First-principles data

Within r²SCAN+rVV10, K<sub>2</sub>PtBr<sub>4</sub> (potassium bromoplatinite) (P4/mmm, tetragonal) is found to have a mass density of 4.33 g cm⁻³, a ΔE vs. competing phases of 31 meV atom⁻¹ and a cohesive energy of 3.24 eV atom⁻¹.
LaTaON<sub>2</sub> (lanthanum tantalum oxynitride) (Pmc2<sub>1</sub>, orthorhombic) was studied in r2SCAN meta-GGA (remark: without LO-TO splitting), where its highest-frequency Γ mode without LO–TO splitting equals 925 cm-1.
TlInSe<sub>2</sub> (thallium indium selenide) (I4/mcm, tetragonal) was studied in HSE06+D3, where its net magnetization equals 0.00 μ_B/atom.
TaOIBr (C2/m, monoclinic) was studied in r²SCAN+rVV10, where its mean atomic volume equals 24.6 Å3/atom.
Within HSE06 hybrid DFT, AgSeF<sub>5</sub> (P4, tetragonal) is found to have a theoretical direct gap E<sub>g</sub>^dir of 4.50 eV.
Within r2SCAN meta-GGA, ZnHf<sub>7</sub> (Fmm2, orthorhombic) is found to have a theoretical electronic band gap of 0.00 eV.
Within optB86b-vdW, CaLiSb (Pnma, orthorhombic) is found to have a mass density of 3.89 g cm⁻³ and a ΔE vs. competing phases of -89 meV atom⁻¹.
When WO3 (P21/c) is measured, the smallest direct gap is 3.5 eV (direct optical gap, photoelectrochemical). pyrochlore tungstic oxide was studied in HSE06 hybrid DFT, where its theoretical direct gap E<sub>g</sub>^dir equals 4.29 eV.